Simulation summary

| crystal | space group | system | theory | remark | result | observed |
|---|---|---|---|---|---|---|
| MgLa6In | P1, No. 1 | - | r²SCAN | - | volume 33.8 Å³ per atom | - |
| germanium-III | - | neutral germanium vacancy (VGe) (site 1 of 2), 24-atom cell | HSE06 | - | computed gap between filled and empty levels 0.000 eV | - |
| WMoS2Se2 | Pm, No. 6 | isolated sheet, 1 layer | PBE | doubtful: it includes the strain energy of another functional's geometry | energy of formation -0.75 eV per atom | - |
| Ta3MoWC5 | Imm2, No. 44 | - | revPBE | - | volume 11.0 Å³ per atom | - |
| MoPt2-type VNi2 | - | (110) facet, 10.3 Å film | PBE | - | mean distance to the nearest neighbour 2.463 Å; distance between the film's outermost nuclei 8.197 Å; shortest distance between two atoms 2.444 Å | - |
| ZrO2 | P42/nmc | - | GLLB-SC | - | computed band gap 7.17 eV | band gap 5.8 eV (tetragonal) |
| Ga2AlBAs4 | Pm, No. 6 | - | HSE06@PBE | - | computed band gap 1.16 eV | - |
| Cd2SeTe | P3m1, No. 156 | substitutional arsenic impurity at the tellurium site (AsTe), 1 in 9 | PBEsol | doubtful: it includes the strain energy of another functional's geometry | substitution energy 1.32 eV | - |
| SnSi4 | Cm | neutral Si vacancy (site 5 of 8), 30-atom cell, Si-rich | PBEsol | doubtful | defect formation energy 2.97 eV | - |
| Ti6CN5 | C2/m | (010) surface, 4.5 Å film | PBE | - | work function 3.18 eV | - |
| Pb2Sn4Se3Te3 | P2/m, No. 10 | substitutional gold impurity at the tin site (AuSn) (site 2 of 2), 1 in 8 | PBE | doubtful: the cells may differ in a second way, such as a distortion that only some of them made, so their differences needn't come from the stated change | substitution energy 1.16 eV | - |
| Ga4TeSe2S | P3m1 | P substituting for Se (site 1 of 2), 1 in 8 | r²SCAN | doubtful: it includes the strain energy of another functional's geometry | substitution energy 1.59 eV | - |